Compound; System; Method; ²⁷Al quadrupolar coupling constant [MHz]; ∫(ρ↑ − ρ↓) dV over the atom's Voronoi cell [electrons]
α-aluminum oxide; C(O)-V(O) complex, charge -1, spin 1/2, about C1 symmetry, nucleus: Al with 5 O at 1.89 to 2.08 Å and 1 C at 1.91 Å, 5.68 Å from the atom with the most spin; r2SCAN on HSE06 geometries; -11.9; 0.038